DFT (r2SCAN) gives Se<sub>S</sub> (5-fold site) in ordered Sn<sub>0.25</sub>Ge<sub>0.75</sub>S<sub>0.5</sub>Te<sub>0.5</sub> in Pm, #6 (substituted fraction x = 1/8) a theoretical largest spacing between adjacent energy levels near the Fermi level of 0.517 eV and a theoretical electronic gap between occupied and empty levels of 0.517 eV.

DFT-PBEsol gives the (001) facet of Mn<sub>4</sub>P<sub>2</sub>U in P4<sub>2</sub>/mnm, #136 (thickness t = 5.4 Å) (remark: doubtful) a DOS within ~0.2 eV of E<sub>F</sub> of 1.644 states/eV per atom, a spin polarization near the Fermi level of 26.86 % and a largest on-site spin moment of 2.240 μ_B.